First-principles data

Cr substituting for Au in AuIn2 (Fm-3m) (1 in 8) was studied in GGA-PBEsol, where its N(E) within ~0.4 eV of E$_F$ equals 0.384 states/eV per atom, its spin polarization near E$_F$ equals -7.13 %, its M$_{tot}$ per cell equals 3.858 μ_B and its highest spin magnetic moment among all atomic sites equals 3.331 μ_B.
Within HSE06 hybrid DFT, MgNi2 (Fd-3m) is found to have a N(E) within ~0.4 eV of E$_F$ of 0.619 states/eV per atom.
Within TM, NbMoHf (P4/nmm, #129) is found to have a N(E) within ~0.4 eV of E$_F$ of 1.198 states/eV per atom.
Within DFT-LDA, P$_{Mg}$ in güggenite (Cu$_2$MgO$_3$) (25% P-doped) is found to have a N(E) within ~0.4 eV of E$_F$ of 0.496 states/eV per atom.
Within BEEF-vdW, Cr$_{Sn}$ in Heusler SnCo$_2$Mn (site fraction 1/8) is found to have a N(E) within ~0.4 eV of E$_F$ of 0.484 states/eV per atom, a spin polarization near E$_F$ of 58.37 %, a M$_{tot}$ per cell of 42 μ_B and a highest spin magnetic moment among all atomic sites of 3.368 μ_B.
Within HISS, rock-salt indium monoselenide (Fm$\bar{3}$m, #225) is found to have a N(E) within ~0.4 eV of E$_F$ of 0.380 states/eV per atom.
La substituting for Ca in CaYNi2As2 (P-3m1) (1 in 4) was studied in r2SCAN+SOC, where its N(E) within ~0.4 eV of E$_F$ equals 0.472 states/eV per atom.
Ti substituting for Sc (next to 2 Cu and 10 Si) in Sc2CuSi3 (Fmmm) (1 in 12) was studied in HSEsol, where its N(E) within ~0.4 eV of E$_F$ equals 0.258 states/eV per atom.
Vac$_{Y}$ (q = 0) in Mo$_2$YSi$_2$C (P4/mmm, #123) (48 atoms/cell) was studied in GGA-PBEsol, where its N(E) within ~0.4 eV of E$_F$ equals 0.515 states/eV per atom.
Within SCAN+rVV10, Ca$_{La}$ in Ir$_2$LaMgGe$_2$ (P$\bar{3}$m1, #164) (site fraction 1/6) is found to have a N(E) within ~0.4 eV of E$_F$ of 0.466 states/eV per atom.
Within BEEF-vdW, Ni$_9$PdPt$_2$ (P4/mmm, #123) is found to have a N(E) within ~0.4 eV of E$_F$ of 1.456 states/eV per atom, a spin polarization near E$_F$ of -60.65 % and a highest spin magnetic moment among all atomic sites of 0.720 μ_B.
Within v2-sregTM, Ti$_{Y}$ in InPdPtY (P6$_3$mc, #186) (site fraction 1/8) is found to have a N(E) within ~0.4 eV of E$_F$ of 0.571 states/eV per atom.
Sr2Pd4As3Sb (P-4m2) was studied in mBEEF, where its N(E) within ~0.4 eV of E$_F$ equals 0.477 states/eV per atom.
Br substituting for F (6-fold site) in Rb2PdF5 (P4/mmm) (1 in 20) was studied in WC, where its N(E) within ~0.4 eV of E$_F$ equals 0.068 states/eV per atom.
Vac$_{Al}$ (q = 0) (next to 6 Al, 2 Au and 2 Pd) in Al$_6$Au$_2$Pd (C2/m, #12) (45 atoms/cell) was studied in optB88-vdW, where its N(E) within ~0.4 eV of E$_F$ equals 0.345 states/eV per atom.
Within r2SCAN+rVV10+SOC, RhY$_2$Mg (P4/mmm, #123) is found to have a N(E) within ~0.4 eV of E$_F$ of 0.700 states/eV per atom.
Within r2SCAN meta-GGA, Sn$_{Nb}$ (site 2 of 2) in VNb$_3$Ta$_2$N$_6$ (P$\bar{6}$m2, #187) (site fraction 1/12) is found to have a N(E) within ~0.4 eV of E$_F$ of 0.267 states/eV per atom.
Ti$_{Mo}$ in Chevrel-phase Mo$_6$SrSe$_8$ (site fraction 1/12) was studied in GGA-PBEsol (remark: doubtful: the average over energy may be far from the value at the Fermi level itself, and can even change the other way), where its N(E) within ~0.4 eV of E$_F$ equals 0.425 states/eV per atom.
Cd substituting for Al in MgTi2Ir2Co2Al (P-4m2) (1 in 4) was studied in GGA-PBEsol, where its N(E) within ~0.4 eV of E$_F$ equals 0.454 states/eV per atom, its spin polarization near E$_F$ equals 32.04 %, its M$_{tot}$ per cell equals 2.924 μ_B and its highest spin magnetic moment among all atomic sites equals 0.472 μ_B.
Within optB88-vdW, Nb$_3$Ta$_4$ (R$\bar{3}$m, #166) is found to have a N(E) within ~0.4 eV of E$_F$ of 1.385 states/eV per atom.
Within r2SCAN meta-GGA, Zn$_{Zr}$ (q = 0) (site 2 of 3) in Zn$_6$Zr$_5$Y (Immm, #71) (24 atoms/cell) is found to have a N(E) within ~0.4 eV of E$_F$ of 0.601 states/eV per atom.
Within r2SCAN+SOC, Vac$_{Nb}$ (q = 0) in ordered Ta$_{0.8}$Nb$_{0.2}$ (I4/m, #87) (25 atoms/cell) is found to have a N(E) within ~0.4 eV of E$_F$ of 1.232 states/eV per atom.
Te$_{B}$ in AlB2-type vanadium diboride (P6/mmm, #191) (6.25% Te-doped) was studied in WC, where its N(E) within ~0.4 eV of E$_F$ equals 0.580 states/eV per atom.
Within BEEF-vdW, a neutral Pd vacancy (site 1 of 3) in Ca2Pd4CuAs3 (P-4m2) (30-atom cell) is found to have a N(E) within ~0.4 eV of E$_F$ of 0.502 states/eV per atom.
CoPtO$_2$ (R$\bar{3}$m, #166) was studied in BEEF-vdW, where its N(E) within ~0.4 eV of E$_F$ equals 0.267 states/eV per atom.
Within optPBE-vdW, F substituting for N (next to 3 Hf and 3 Sc) in Sc3Hf2N4 (C2/m) (1 in 12) is found to have a N(E) within ~0.4 eV of E$_F$ of 0.352 states/eV per atom.
Within HISS, AlPtMo$_3$Ti$_3$ (R3, #146) is found to have a N(E) within ~0.4 eV of E$_F$ of 0.586 states/eV per atom.
Cs2NbCl4Br2 (I4/mmm) was studied in SG4, where its N(E) within ~0.4 eV of E$_F$ equals 0.830 states/eV per atom.
Ru$_{Ir}$ in NiIrNbMg (F$\bar{4}$3m, #216) (site fraction 1/8) was studied in GGA-PBEsol, where its N(E) within ~0.4 eV of E$_F$ equals 0.851 states/eV per atom.
Within r2SCAN+rVV10, Ga$_7$Ni$_3$ (Im$\bar{3}$m, #229) is found to have a N(E) within ~0.4 eV of E$_F$ of 0.243 states/eV per atom.
Within r2SCAN+rVV10, Ti$_{Ge}$ (q = 0) in Ti$_5$GeSi$_2$ (Ama2, #40) (32 atoms/cell) is found to have a N(E) within ~0.4 eV of E$_F$ of 0.718 states/eV per atom.
Within GGA-PBEsol, N$_{C}$ (site 1 of 2) in ordered Ge$_{0.5}$Si$_{5.5}$C (R3m, #160) (site fraction 1/6) is found to have a N(E) within ~0.4 eV of E$_F$ of 0.135 states/eV per atom.